DFT results

At the r2SCAN+U level, Cr2VO6 (space group Cm) shows a density of 4.77 g/cm³ and a states at Fermi level of 0.151 per eV per atom.

At the r²SCAN level, Ca2GaC2N5 (space group #1) shows a density of 2.94 g/cm³, an energy above competing phases of 262 meV/atom and a cohesive energy of 5.31 eV/atom.

According to r²SCAN, Fe2YGe2 (space group #139) (NM calculation) has a density of 7.27 g/cm³, a cohesive energy of 4.51 eV/atom and a states at Fermi level of 0.795 per eV per atom.

According to r²SCAN, BaCa2O3 (space group Pnma) has a density of 3.56 g/cm³, an energy above competing phases of 253 meV/atom and a cohesive energy of 5.27 eV/atom.

According to r2SCAN+rVV10, Mg(CF4)3(PF6)2 (space group P1) has a density of 2.41 g/cm³, an energy above competing phases of 48 meV/atom and a cohesive energy of 4.27 eV/atom.

At the r2SCAN+rVV10 level, CrFeTe5 (space group #58) shows a density of 6.68 g/cm³, an energy above competing phases of 51 meV/atom, a cohesive energy of 3.18 eV/atom and a states at Fermi level of 0.45 per eV per atom.

As measured, Y2S3 (monoclinic, P21/m) has a density of 3.86 g/cm³. At the SCAN level, Y2S3 (space group #167) shows a density of 3.59 g/cm³.

At the r²SCAN level, Pt3Ni4 (space group #166) shows a density of 14.94 g/cm³, an energy above competing phases of 54 meV/atom, a cohesive energy of 5.16 eV/atom and a states at Fermi level of 0.88 per eV per atom.

According to r²SCAN, WCu4O5 (space group #5) has a density of 6.62 g/cm³, an energy above competing phases of 42 meV/atom and a cohesive energy of 4.97 eV/atom.

At the r²SCAN level, GaCuBaP2 (space group #14) shows a density of 5.40 g/cm³, an energy above competing phases of 2 meV/atom and a cohesive energy of 3.86 eV/atom.

At the r2SCAN+rVV10 level, Fe2Mn2Cd3Li5Rb7Se14 (space group #8) shows a density of 4.42 g/cm³, an energy above competing phases of 27 meV/atom and a cohesive energy of 3.34 eV/atom.

At the r2SCAN+rVV10 level, RhSiSb (space group #4) (NM calculation) shows a density of 7.25 g/cm³, a cohesive energy of 5.00 eV/atom and a states at Fermi level of 0.104 per eV per atom.

According to r2SCAN+rVV10, MgMn2Rh2P4 (space group P21/m) has a density of 5.96 g/cm³, a cohesive energy of 4.48 eV/atom and a states at Fermi level of 0.308 per eV per atom.

According to r2SCAN+U, TcCu2O3 (space group #12) has a density of 6.23 g/cm³ and an energy above competing phases of 86 meV/atom.

In the lab, V2Si (phase not stated) shows a density of 5.48 g/cm³ (288 to 298 K). According to r²SCAN, V2Si (space group #139) has a density of 5.59 g/cm³, a cohesive energy of 5.13 eV/atom and a states at Fermi level of 0.505 per eV per atom.

According to r2SCAN+rVV10, NbSeF2 (space group #74) has a density of 4.51 g/cm³, an energy above competing phases of 71 meV/atom and a cohesive energy of 5.18 eV/atom.